DFT results

According to r2SCAN meta-GGA, beta-Mn-type Al2Mo3C has a shear modulus of elasticity of 91 GPa and a Young's modulus of elasticity of 241 GPa. At the r2SCAN meta-GGA level, magnetoplumbite-type CA6(0001) (remark: may be polar) shows a γ_surf of 1.83 J m⁻². According to GGA-PBEsol, RbNaDy2O4 (rubidium sodium dysprosium oxide) (P63/mmc) has an E_f of -2.78 eV atom⁻¹. According to HSE06 hybrid DFT, Al2InZnAsSe4 (C2) has a calculated minimum direct energy gap of 2.29 eV and a calculated fundamental gap including spin–orbit effects of 2.20 eV. At the HSE06 hybrid DFT level, SrMn15S16 (strontium manganese sulfide) (R-3m) shows a calculated band gap of 2.75 eV. According to r2SCAN meta-GGA, InTi3N2 (indium titanium nitride) (P63/mmc) has a ρ of 6.26 g/cm^3, a signed distance to the hull of all other phases (positive above) of 19 meV/atom, a crystal binding energy relative to isolated atoms of 5.78 eV atom⁻¹ and a DOS at EF of 0.54 per eV per atom. At the r2SCAN+rVV10 level, BaLa2PdPt2 (Cmcm) shows an incompressibility of 53 GPa. At the r2SCAN meta-GGA level, niobium digermanide (NbGe2) (Cmcm) shows an E_f of -0.18 eV atom⁻¹. As measured, NbGe2 (P6222) has a formation enthalpy of -20.8 kcal/mol (298 K). At the r2SCAN meta-GGA level, intermetallic CaPdIn2 (Cmcm) shows a total magnetic moment per atom of 0.00 μ_B/atom. At the r2SCAN meta-GGA level, a (1 0 3)-oriented surface of LiMnSe2 (lithium manganese selenide) (I-42d) shows a vacuum work function of 5.23 eV. According to r2SCAN meta-GGA, Zr3Ta6C8 (zirconium tantalum carbide) (P-31m) (non-spin-polarized) has an E_f of -0.86 eV atom⁻¹. According to BEEF-vdW, on RPBE's structures, BePt4Ge2Si(1 0 0) (P21) (slab: large) has an adsorption energy ΔE_H calculated with the BEEF-vdW functional of -0.09 eV, a CO adsorption energy (BEEF-vdW) of -0.48 eV and a hydrogen adsorption energy minus CO adsorption energy calculated with the BEEF-vdW functional of 0.39 eV. According to r2SCAN meta-GGA, MnAl (Pnma) (no spin) has a calculated band gap of 0.00 eV. At the r2SCAN+rVV10 level, intermetallic Ba4Pt2Bi (I-42d) shows a ρ of 7.68 g/cm^3, a signed distance to the hull of all other phases (positive above) of 91 meV/atom, a crystal binding energy relative to isolated atoms of 4.24 eV atom⁻¹ and a DOS at EF of 0.76 per eV per atom. At the r2SCAN meta-GGA level, a (0 1 0)-oriented surface of ZrSb (zirconium antimonide) (Cmcm) shows a vacuum work function of 3.99 eV. According to r2SCAN meta-GGA, the (102) surface of SrZnO2 (Pnma) has a γ_surf of 1.17 J m⁻². According to r2SCAN meta-GGA, Na7Y2(P3O10)(P2O7)2 (P2/c) has a V/N of 13.2 Å3/atom. At the r2SCAN meta-GGA level, a (0 6 1)-oriented surface of NbMoN3 (niobium molybdenum nitride) (Cmcm) shows a γ_surf of 1.40 J m⁻². According to r2SCAN meta-GGA, a (3 1 -1)-oriented surface of HgAl4O7 (mercury aluminum oxide) (C2/c) (remark: perhaps lowered by a distortion) has a γ_surf of 1.25 J m⁻². At the HSE06 hybrid DFT level, lithium ditellurite (Li2Te2O5) (P21) shows a calculated band gap of 3.23 eV. At the r2SCAN meta-GGA level, Rb2NiAs2 (Cmcm) shows a total magnetic moment per atom of 0.00 μ_B/atom. At the r2SCAN meta-GGA level, Co7MnAs23S (P1) shows a V/N of 17.3 Å3/atom. At the r2SCAN meta-GGA level, mercury(II) orthoborate (Hg3(BO3)2) (R-3c) shows an E_f of -1.42 eV atom⁻¹. According to r2SCAN+rVV10, a (1 0 0)-oriented surface of TlV3O8 (thallium vanadium oxide) (P21/m) has an ionisation energy I at the semilocal level of 6.62 eV and a χ (semilocal DFT) of 4.85 eV. According to r2SCAN meta-GGA, intermetallic MgNi (Cmcm) has a ρ of 4.46 g/cm^3, a signed distance to the hull of all other phases (positive above) of 211 meV/atom, a crystal binding energy relative to isolated atoms of 3.12 eV atom⁻¹ and a DOS at EF of 0.74 per eV per atom. At the a fit to the RPA's screening (on r2SCAN's bands) level, CaCu2ZrO4 (calcium copper zirconium oxide) (P2/c) shows an inverse screening radius of 1.33 Å⁻¹. At the r2SCAN meta-GGA level, intermetallic Sc2VRe3 (R-3m) shows an E_f of -0.35 eV atom⁻¹. At the r2SCAN meta-GGA level, NaIn2AlF6 (sodium indium aluminum fluoride) (Fm-3m) shows a shear modulus of elasticity of 12 GPa and a Young's modulus of elasticity of 33 GPa. At the r2SCAN+rVV10 level, KIrTe2 (potassium iridium telluride) (R-3m) shows a V/N of 27.6 Å3/atom. According to r2SCAN+rVV10, portlandite hydrated lime has a ρ of 2.34 g/cm^3, a signed distance to the hull of all other phases (positive above) of -40 meV/atom and a crystal binding energy relative to isolated atoms of 4.57 eV atom⁻¹. Experimentally, it has a density of 2.24 g/cm³ (293 K) and a cohesive energy of 2097.9 kJ/mol (298 K, enthalpy of atomisation at 298.15 K). At the r2SCAN meta-GGA level, CsBa6Zr7O21 (cesium barium zirconium oxide) (P63/mmc) shows a ρ of 6.00 g/cm^3, a signed distance to the hull of all other phases (positive above) of 58 meV/atom, a crystal binding energy relative to isolated atoms of 6.61 eV atom⁻¹ and a DOS at EF of 0.13 per eV per atom. At the r2SCAN meta-GGA level, v_C^{×} in TaV2C2 (tantalum vanadium carbide) (R-3m) shows a total magnetic moment difference (cell with one vacancy minus perfect cell) of 0.00 Bohr magnetons.